Simulation summary

At the r2SCAN-D4/SMD//B3LYP-D4 level, the aqueous GeH₂(GeH₃)-H + OH⁻ reaction (Ge–H scission in a cluster model of Ge) (3 further explicit waters, etchant at 1 mol/L, direct path with no adduct) (remark: this method missed its lab check; the change with temperature is unreliable; rough, as its top isn't a saddle; ωB97M-V's barriers for Ge and SiGe are far above those from measured etch rates) shows a common logarithm of the transition-state theory (TST) rate per bond per second in 1 molar etchant at 80 °C of -7.3.

According to DLPNO-CCSD(T)/CBS//B3LYP-D4 plus ωB97M-V/SMD solvation, Si-Si bond oxidation in an aqueous medium with HO₂⁻ as the oxidant (silicon represented by a Si(OH)₃-SiH₃ cluster) (1 further explicit water, etchant at 1 mol/L, multistep oxidation) (remark: this method missed its lab check; the change with temperature is unreliable; with so few waters the separated reactants lie too high, so the etchant seems too reactive) has a common logarithm of the transition-state theory (TST) rate per bond per second in 1 molar etchant at 80 °C of 9.5.